{"compound": "cubic Co3NiSi8", "space_group": "Pm-3m", "system": "(110) plane strained biaxially by +4.5%", "method": "MS-B86bl", "calculated E_gap [eV]": 0.00}
{"compound": "rhombohedral Cs2O3Sn2", "space_group": "R-3m", "method": "r²SCAN", "remark": "doubtful", "static εr": 9.4}
{"compound": "monoclinic AlGaS8W2", "space_group": "Cm", "system": "shear strain of +2.25% between the [010] and [100] directions", "method": "GGA-PBEsol", "minimum optical phonon frequency ω_min at the Γ point (imaginary modes negative) [cm^-1]": 87.49}
{"compound": "rhombohedral AsAuBa2", "space_group": "R-3m", "method": "BEEF-vdW", "atomic volume [Å³ per atom]": 39.9}
{"compound": "HfNbMo2", "space_group": "P4/mmm", "method": "OFR2", "atomic volume [Å³ per atom]": 17.1}
{"compound": "tetragonal AlMoNbTi", "space_group": "P4mm", "method": "r²SCAN", "atomic volume [Å³ per atom]": 16.4}
{"compound": "orthorhombic Al2Ga2InP5", "space_group": "Imm2", "method": "GFN1-xTB (tight binding)", "bulk modulus [GPa]": 71}
{"compound": "tetragonal CoMnP2Sr", "space_group": "I-4m2", "method": "r²SCAN", "minimum optical phonon frequency ω_min at the Γ point (imaginary modes negative) [cm^-1]": 116.5}